Calculated properties

[r2SCAN+rVV10+SOC] CrMo2O8 (P-3m1): net moment = 0.18 μB/atom
[PBEsol] hexagonal Cu7Co (P-6m2): net moment = 0.14 μB/atom
[rev-vdW-DF2] trigonal nickel(II) perrhenate (P-3), spins parallel: net moment = 0.18 μB/atom
[PBEsol] cubic InCo7 (Fm-3m), at 7.5 GPa: net moment = 1.24 μB/atom
[HSE06] trigonal VZnInF6 (P312), spins alternating (10-11) planes: net moment = 0.00 μB/atom
[PBEsol] tetragonal Co3Ti (I4/mmm): net moment = 0.73 μB/atom
[PBEsol] orthorhombic VMnO4 (Cmmm) (remark: doubtful): net moment = 0.53 μB/atom
[HSE06] monoclinic CrPd2Te4 (C2/m), spins 90° spiral (remark: doubtful): net moment = 0.00 μB/atom
[HSE06] monoclinic Ni3PtFe2Mn2 (C2/m): net moment = 0.11 μB/atom
[PBEsol+SOC] tetragonal CuCdO2 (I-42d): net moment = 0.23 μB/atom
[r2SCAN] tetragonal FeTl2F5 (P4/mmm): net moment = 0.00 μB/atom
[PBEsol] tetragonal Fe2Ca3O5Cl2 (I4/mmm): net moment = 0.53 μB/atom
[HLE17] trigonal FeRbO6I (P312), at 5 GPa: net moment = 0.22 μB/atom
[r2SCAN+rVV10] orthorhombic PbMo3O8 (Immm): net moment = 0.33 μB/atom
[r2SCAN] hexagonal CoTiGe (P-62m), +1.6% uniaxial strain along [0001], other dimensions held: net moment = 0.16 μB/atom
[PBEsol] orthorhombic Al2Ni3Cr (Cmmm), spins 120° spiral: net moment = 0.00 μB/atom